{"formula": "CaNi2SiAs", "sg": "I4mm", "xc": "DFT (r2SCAN)", "unit-cell parameter a [Å]": 3.992, "lattice constant c [Å]": 9.777}
{"formula": "T′-lanthanum cuprate", "case": "Gd dopant on a La site, sublattice concentration 1/10", "xc": "DFT (PBEsol)", "unit-cell parameter a [Å]": 3.949, "lattice constant c [Å]": 12.44, "average of the 4 shortest interatomic distances from the doping site [Å]": 2.262, "relative variation of the volume per atom [%]": -1.058}
{"formula": "Ge2BiInTe5", "sg": "P3m1", "case": "Ga substituting for In, 1 in 4", "xc": "r²SCAN+rVV10", "unit-cell parameter a [Å]": 4.211, "lattice constant c [Å]": 17.54, "average of the 6 shortest interatomic distances from the doping site [Å]": 2.945, "relative variation of the volume per atom [%]": -0.916}
{"formula": "LaNa2SbTe4", "sg": "P2/m, #10", "xc": "DFT (r2SCAN)", "unit-cell parameter a [Å]": 7.884, "lattice parameter b [Å]": 4.533, "lattice constant c [Å]": 7.932, "mass density [g/cm³]": 5.069, "average nearest-neighbor distance ⟨d_NN⟩ [Å]": 3.167, "∠(a, c) of the conventional cell [degrees]": 109.2}
{"formula": "Pd3Pt", "sg": "P-6m2, #187", "case": "Ir dopant on a Pt site, sublattice concentration 1/9", "xc": "DFT (r2SCAN)", "unit-cell parameter a [Å]": 2.754, "lattice constant c [Å]": 9.116, "average of the 12 shortest interatomic distances from the doping site [Å]": 2.755, "relative variation of the volume per atom [%]": -0.251}
{"formula": "CuAl3", "sg": "R-3m", "xc": "DFT (r2SCAN)", "unit-cell parameter a [Å]": 2.796, "lattice constant c [Å]": 51.95}
{"formula": "magnesium germanium arsenide (MgGeAs2)", "sg": "I-42d, #122", "case": "Mo dopant on a Ge site, sublattice concentration 1/8", "xc": "DFT (r2SCAN)", "unit-cell parameter a [Å]": 5.949, "lattice constant c [Å]": 11.20, "average of the 4 shortest interatomic distances from the doping site [Å]": 2.406, "relative variation of the volume per atom [%]": 0.428}
{"formula": "Zn2Pd9Hf", "sg": "P4/mmm, #123", "case": "Pt dopant on a Pd site (site 2 of 4), sublattice concentration 1/36", "xc": "DFT (r2SCAN)", "unit-cell parameter a [Å]": 3.930, "lattice constant c [Å]": 11.65, "average of the 12 shortest interatomic distances from the doping site [Å]": 2.746, "relative variation of the volume per atom [%]": 0.034}
{"formula": "CdLi2SiS3Te", "sg": "Cm, #8", "xc": "DFT (PBEsol)", "unit-cell parameter a [Å]": 8.066, "lattice parameter b [Å]": 7.829, "lattice constant c [Å]": 6.810, "mass density [g/cm³]": 3.535, "average nearest-neighbor distance ⟨d_NN⟩ [Å]": 2.300, "average bond length from S to its 4 closest atoms [Å]": 2.386}
{"formula": "Al2Ga5Sb7", "sg": "I-4m2, #119", "case": "Sn dopant on a Sb site (site 4 of 4), dopant: Sn, 7.14%", "xc": "DFT (r2SCAN)", "unit-cell parameter a [Å]": 4.332, "lattice constant c [Å]": 43.33, "relative variation of the volume per atom [%]": 0.028}
{"formula": "D03 GaFe3", "case": "Mn dopant on a Ga site, sublattice concentration 1/8", "xc": "DFT (r2SCAN)", "unit-cell parameter a [Å]": 5.798, "average of the 8 shortest interatomic distances from the doping site [Å]": 2.476, "relative variation of the volume per atom [%]": 0.172}
{"formula": "magnesium acetylide (MgC2)", "sg": "P4_2/mnm, #136", "case": "Re dopant on a Mg site, sublattice concentration 1/16", "xc": "hybrid DFT (HSE06)", "unit-cell parameter a [Å]": 3.916, "lattice constant c [Å]": 4.872, "average of the 2 shortest interatomic distances from the doping site [Å]": 2.087, "relative variation of the volume per atom [%]": -2.150}
{"formula": "hexagonal InGaO3", "sg": "P63/mmc", "case": "Fe substituting for In, 1 in 6", "xc": "DFT (r2SCAN)", "unit-cell parameter a [Å]": 3.305, "lattice constant c [Å]": 12.03, "average of the 6 shortest interatomic distances from the doping site [Å]": 2.074, "relative variation of the volume per atom [%]": -1.798}
{"formula": "ZnHgCd2S4", "sg": "P-4m2, #115", "case": "Te dopant on a S site (next to 2 Cd and 2 Hg), sublattice concentration 1/16", "xc": "DFT (r2SCAN)", "unit-cell parameter a [Å]": 4.092, "lattice constant c [Å]": 11.73, "average of the 4 shortest interatomic distances from the doping site [Å]": 2.764, "relative variation of the volume per atom [%]": 2.085}
{"formula": "Zr2HfS4Se2", "sg": "P-3m1, #164", "case": "Br dopant on a Se site, sublattice concentration 1/8", "xc": "r²SCAN+D3(BJ)", "unit-cell parameter a [Å]": 3.686, "lattice constant c [Å]": 17.98, "average of the 3 shortest interatomic distances from the doping site [Å]": 2.793, "relative variation of the volume per atom [%]": -0.100}
{"formula": "TiHfSe4", "sg": "P2/m, #10", "case": "vanadium dopant on a Ti site, sublattice concentration 1/4", "xc": "r²SCAN+D3(BJ)", "unit-cell parameter a [Å]": 6.084, "lattice parameter b [Å]": 3.643, "lattice constant c [Å]": 6.303, "average of the 6 shortest interatomic distances from the doping site [Å]": 2.570, "relative variation of the volume per atom [%]": -1.102}
{"formula": "CoPt3", "sg": "Pm-3m", "xc": "DFT (PBEsol)", "unit-cell parameter a [Å]": 3.831, "expt.": "a = 3.84 Å (L1_2)"}
{"formula": "CoCeSi", "sg": "P4/nmm, #129", "xc": "DFT (PBEsol)", "unit-cell parameter a [Å]": 3.951, "lattice constant c [Å]": 6.685, "expt.": "a = 4.036, c = 6.935 Å (PbFCl type, single crystal)"}
{"formula": "Cu4NiCo7", "sg": "P3m1, #156", "case": "Pt dopant on a Co site (site 5 of 7), dopant: Pt, 3.57%", "xc": "DFT (PBEsol)", "unit-cell parameter a [Å]": 2.478, "lattice constant c [Å]": 24.39, "average of the 12 shortest interatomic distances from the doping site [Å]": 2.492, "relative variation of the volume per atom [%]": 1.219}
{"formula": "AuPt5Ca8", "sg": "I-4, #82", "xc": "DFT (r2SCAN)", "unit-cell parameter a [Å]": 8.781, "lattice constant c [Å]": 8.760}
{"formula": "Y2STe2", "sg": "R3m, #160", "xc": "r²SCAN+D3(BJ)", "unit-cell parameter a [Å]": 4.258, "lattice constant c [Å]": 29.85, "mass density [g/cm³]": 4.943, "average nearest-neighbor distance ⟨d_NN⟩ [Å]": 2.881, "average bond length from Te to its 3 closest atoms [Å]": 3.068}
{"formula": "double perovskite strontium gallium tantalate", "sg": "Fm-3m, #225", "xc": "hybrid DFT (HSE06)", "unit-cell parameter a [Å]": 7.888}
{"formula": "RuRh3", "sg": "I4/mmm", "xc": "DFT (r2SCAN)", "unit-cell parameter a [Å]": 3.790, "lattice constant c [Å]": 15.22, "mass density [g/cm³]": 12.46, "average nearest-neighbor distance ⟨d_NN⟩ [Å]": 2.661, "shortest nearest-neighbor distance [Å]": 2.660}
{"formula": "Cu4AgTi", "sg": "F-43m, #216", "xc": "DFT (r2SCAN)", "unit-cell parameter a [Å]": 6.810}
{"formula": "GaIn3Sb4", "sg": "P-4m2, #115", "case": "Ge dopant on a Ga site, sublattice concentration 1/4", "xc": "DFT (r2SCAN)", "unit-cell parameter a [Å]": 4.612, "lattice constant c [Å]": 12.75, "average of the 4 shortest interatomic distances from the doping site [Å]": 2.734, "relative variation of the volume per atom [%]": 0.479}
{"formula": "In3Pd2", "sg": "P-3m1, #164", "case": "Ti dopant on an In site (6-fold site), sublattice concentration 1/18", "xc": "DFT (r2SCAN)", "unit-cell parameter a [Å]": 4.541, "lattice constant c [Å]": 5.552, "average of the 6 shortest interatomic distances from the doping site [Å]": 2.672, "relative variation of the volume per atom [%]": -0.674}
{"formula": "Al7Ag2La2Sr", "sg": "C2/m, #12", "case": "In dopant on an Ag site, sublattice concentration 1/6", "xc": "DFT (r2SCAN)", "unit-cell parameter a [Å]": 9.955, "lattice parameter b [Å]": 5.747, "lattice constant c [Å]": 9.640, "average of the 6 shortest interatomic distances from the doping site [Å]": 2.854, "relative variation of the volume per atom [%]": 1.036}
{"formula": "Sn3RuY", "sg": "I4mm, #107", "case": "Sc dopant on an Y site, sublattice concentration 1/5", "xc": "DFT (r2SCAN)", "unit-cell parameter a [Å]": 4.686, "lattice constant c [Å]": 11.06, "average of the 17 shortest interatomic distances from the doping site [Å]": 3.624, "relative variation of the volume per atom [%]": -0.190}
{"formula": "PdWSi", "sg": "Pnma, #62", "xc": "DFT (PBEsol)", "unit-cell parameter a [Å]": 6.082, "lattice parameter b [Å]": 3.814, "lattice constant c [Å]": 7.291, "mass density [g/cm³]": 12.50, "average nearest-neighbor distance ⟨d_NN⟩ [Å]": 2.409, "average bond length from W to its 15 closest atoms [Å]": 2.896}
{"formula": "SnPS3", "sg": "P2_1/c, #14", "case": "C dopant on a P site, sublattice concentration 1/8", "xc": "DFT (r2SCAN)", "unit-cell parameter a [Å]": 6.523, "lattice parameter b [Å]": 7.549, "lattice constant c [Å]": 11.42, "average of the 4 shortest interatomic distances from the doping site [Å]": 1.842, "relative variation of the volume per atom [%]": -2.884}
{"formula": "Ba2CN2I2", "sg": "C2/m", "xc": "DFT (r2SCAN)", "unit-cell parameter a [Å]": 10.82, "lattice parameter b [Å]": 4.823, "lattice constant c [Å]": 8.123}
{"formula": "WTa3", "case": "film with its surfaces parallel to the (110) planes, thickness ≈ 9 Å", "xc": "DFT (PBEsol)", "unit-cell parameter a [Å]": 4.585, "lattice parameter b [Å]": 6.485, "average nearest-neighbor distance ⟨d_NN⟩ [Å]": 2.720, "geometric thickness (center to center of the outermost atoms) [Å]": 6.823}